Simulation summary

[r2SCAN] trigonal Hf-Mn compound HfMn3(11-20) slab [P3m1]: surface energy = 1.95 J/m2